Simulation summary

Calculations on the reaction O-H* + Ru(dmpd)2 → O-Ru(dmpd)* + Hdmpd (Ru(dmpd)2 = bis(2,4-dimethylpentadienyl)ruthenium) at a full inhibitor layer of acetic acid (bound by AcOH + OH* → C2H3O2* + H2O; 0.7 per nm²) on methyl-functionalized amorphous SiO2 (model of SiOCH) with 2.8 Si-CH3/nm² and 1.4 OH/nm² (1.45 nm² cell) with r2SCAN+rVV10 (remark: not checked against measurements; a higher saddle may lie on the way; from a constrained structure, not a true saddle; one patch of a glass that a learned potential made; the slab may have a lower form; the true top may be higher) yield a ΔE‡ relative to the separated reactants of 2.00 eV, an activation energy E_a referenced to the adsorbed state of 2.63 eV and a shift of the transition-state energy by the inhibitor, inhibited less uninhibited surface, each at its best site of 1.58 eV.

Calculations on the reaction Hf(OtBu)4 → Hf(OtBu)3* + OtBu* (Hf(OtBu)4 = tetrakis(tert-butoxo)hafnium) at a full inhibitor layer of ethanol (bound by EtOH → C2H5O* + ½ H2; 5.7 per nm²) on pristine Ru(0001) (1.57 nm² cell) with rev-vdW-DF2//r2SCAN+rVV10 (remark: not checked against measurements; from a constrained structure, not a true saddle; the inhibitors move aside, over an unknown barrier) yield a ΔE‡ relative to the separated reactants of 3.31 eV, an activation energy E_a referenced to the adsorbed state of 4.04 eV and a shift of the transition-state energy by the inhibitor, inhibited less uninhibited surface, each at its best site of 4.97 eV.